crystal & system & theory & remark & isotropic ¹⁷O hyperfine coupling a [MHz] & axial ¹⁷O hyperfine coupling b (A∥ = a + 2b) [MHz] & quadrupole coupling eQVzz/h of ¹⁷O [MHz] & net spin on the atom (in its Voronoi cell) [electrons] \\
\hline
α-quartz silicon dioxide & defect pair of a C substitutional on O and the H interstitial, charge 0, spin 1/2, about C1 symmetry, nucleus: O with 2 Si at 1.61 to 1.62 Å, 2.8 Å from the atom with the most spin & DD-PBE0 on HSE06 geometries & - & -6.80 & -2.47 & -5.16 & 0.015 \\
monoclinic hafnia & Sc substitutional on Hf, charge 0, spin 1/2, about C1 symmetry, nucleus: O with 2 Hf at 2.02 to 2.10 Å and 1 Sc at 2.05 Å, 2.76 Å from the atom with the most spin & PBEsol on HSE06 geometries & a lower, rearranged state exists & -5.14 & -9.82 & 0.95 & 0.064 \\